Computed values

Compound	Space group	System	Theory	Remark	Result
hydroxylated hexagonal La2O3(0001) (10.0 OH/nm²)	-	surface O atom (bonded to O and 3 La; 2.7 Å below the adsorbate-free surface's top heavy atom) beside reacted F2 (split into 2 × F (on La)), surface coverage 0.83 nm⁻²	r2SCAN ΔSCF on r2SCAN+rVV10 geometries	its lab check passed, but had no case like this; one of several forms of this termination; the surface is metastable, as it has a lower form; the substrate's O line converged slowly; other products may be lower	initial-state component of the O 1s binding energy shift with respect to the substrate line 2.47 eV
TiO2(001) (anatase, hydroxylated, terminal OH at 4.7 nm⁻²)	-	O atom (bonded to Mo) of intact adsorbed MoOCl4, surface coverage 0.78 nm⁻²	r2SCAN ΔSCF on r2SCAN+rVV10 geometries	its lab check passed, but had no case like this; the real surface's full reconstruction is left out	initial-state component of the O 1s binding energy shift with respect to the substrate line 1.73 eV
amorphous ZrO2 on amorphous SiO2	-	O atom (bonded to 1 Si at 1.64 Å and 2 Zr at 2.13 to 2.23 Å; 4.9 Å from the defect's centre; 0.1 Å into the amorphous ZrO2 from the interface) at an O vacancy (charge +1; spin moment 1 μB; 2.8 Å into the amorphous ZrO2 from the interface) in a stack	PBEsol ΔSCF on HSE06 geometries	atoms' shifts narrowly missed their lab check; one small model of the interface; includes a wider rearrangement of the stack; atoms move off their sites	O 1s initial-state shift referenced to the same atom without the defect 1.00 eV; final-state (screening) contribution to the O 1s binding energy shift relative to the same atom in the defect-free structure -0.16 eV
hydroxylated monoclinic HfO2 (-111) facet with 2.3 terminal OH and 2.3 μ-OH groups per nm²	-	O atom (bonded to C and Si) of intact adsorbed (3-aminopropyl)triethoxysilane, surface coverage 0.76 nm⁻²	r2SCAN ΔSCF on r2SCAN+rVV10 geometries	not checked against measurements; partly dissociated, with a bond stretched by over 18%; a bond of the surface opens	initial-state part of the O 1s shift (relative to O bonded to C and Si in gaseous APTES) 0.37 eV
amorphous ZrO2 on amorphous Al2O3	-	O atom (bonded to 1 Al at 1.82 Å and 2 Zr at 2.09 to 2.11 Å; 0.2 Å from the defect's centre; at the interface) at an O vacancy (charge +1; spin moment 1 μB; 0.1 Å into the amorphous Al2O3 from the interface) in a stack	PBEsol ΔSCF on HSE06 geometries	atoms' shifts narrowly missed their lab check; one small model of the interface; atoms move off their sites; the defect has rebonded away from its first site	O 1s initial-state shift referenced to the same atom without the defect 0.88 eV; final-state (screening) contribution to the O 1s binding energy shift relative to the same atom in the defect-free structure 0.35 eV
HfSiO4	I41/amd	vacancy of Hf next to a vacancy of O, charge 0, atom: O with 1 O at 1.49 Å and 1 Si at 1.70 Å, 1.9 Å from the defect	r2SCAN ΔSCF	such values missed their lab check	initial-state contribution to the O 1s core-level shift relative to the perfect crystal 2.01 eV